Within G₀W₀@r2SCAN (without spin-orbit coupling, for such light atoms), orthorhombic Li2 O3 Si1 in Cmc21 is found to have a calculated spin-orbit-corrected G0W0 minimum direct gap of 9.35 eV and a calculated energy of the minimum direct gap above Eg in G₀W₀ with SO coupling of 0.37 eV.

Ba2Zn3As2O2 in I4/mmm was studied in G₀W₀@r2SCAN (with r2SCAN's spin-orbit coupling added), where its calculated spin-orbit-corrected G0W0 minimum direct gap equals 1.19 eV and its calculated energy of the minimum direct gap above Eg in G₀W₀ with SO coupling equals 0.04 eV.

tetragonal Br1 H2 I1 Sr2 in P4mm was studied in G₀W₀@r2SCAN (with r2SCAN's spin-orbit coupling added), where its calculated spin-orbit-corrected G0W0 minimum direct gap equals 5.68 eV and its calculated energy of the minimum direct gap above Eg in G₀W₀ with SO coupling equals 0.11 eV.

Within G₀W₀@r2SCAN (with r2SCAN's spin-orbit coupling added), RbNaTe in P-62m is found to have a calculated spin-orbit-corrected G0W0 minimum direct gap of 3.19 eV and a calculated energy of the minimum direct gap above Eg in G₀W₀ with SO coupling of 0.00 eV.